With MACE-MPA-0 (machine-learned potential), we obtain for Ni3Au3Sn2 (space group Pm) a G_VRH of 21.18 GPa, a VRH Young's modulus of 59.95 GPa, a ν (Hill average) of 0.415, a polycrystalline longitudinal sound velocity of 3.376 km/s, an aggregate shear-wave velocity V_S of 1.285 km/s and a Debye temperature Θ_D from the average sound velocity of 171.3 K.